Calculated properties

HF adsorbed on Al-terminated γ-TiAl(110)
functional: RPBE//rev-vdW-DF2
remark: the same calculation in rev-vdW-DF2 missed its lab check; some starts fell apart, so it may be short-lived
adsorption energy E_ads (negative = bound): -0.14 eV

unsupported 4-cation-layer (100) slab cleaved from ferroelectric o-Hf0.5Zr0.5O2 (Pca21), polarization along the c axis, alternating Hf/Zr layers, coverage of 2 H2O per 26 Å² on each surface
functional: r2SCAN+rVV10
remark: not checked against measurements; sensitive to the arrangement of H
electron potential energy in vacuum outside the positive polar surface minus that outside the negative one: -0.31 eV
change in ionization potential relative to the bare film (from the bulk VBM, averaged over both surfaces): -1.58 eV

TaCl5 on the bare tungsten (110) surface, coverage 0.88 per nm², reacted: split into TaCl4 (on W) and Cl (on W), 1 Ta-Cl bond opened
functional: vdW-DF2
remark: the same calculation in r2SCAN+rVV10 missed its lab check; other products may be lower
ΔE_ads, reactive, from the gas phase (exothermic < 0): -3.51 eV

gas-phase reaction Fe(CO)4(PMe3) → Fe(CO)4 + PMe3
functional: a collision-limit estimate on ωB97M(2)//PBE0-D3(BJ)
remark: not checked against measurements; far from the other functionals; a ground state's spin is unsure
log10 of the upper-bound first-order rate constant (s⁻¹) in the high-pressure limit at 200 °C: -15.0
log10 of the upper-bound first-order rate constant (s⁻¹) in the high-pressure limit at 300 °C: -8.8
log10 of the upper-bound first-order rate constant (s⁻¹) in the high-pressure limit at 400 °C: -4.4